First-principles data

Task: estimate the r²SCAN+rVV10 result for Mo(CO)6 adsorbed on a full inhibitor layer of N,N-dimethylaniline (bound by PhNMe2 → C8H10N* + ½ H2; 2.0 per nm²) on clean W(110) (lateral cell area: 1.48 nm²).
Answer: shortest distance from the molecule's O to the surface's W 2.24 Å, height of the precursor's Mo above the undisturbed layer's top heavy atom 1.9 Å and net Bader charge of the adsorbed molecule -0.41 e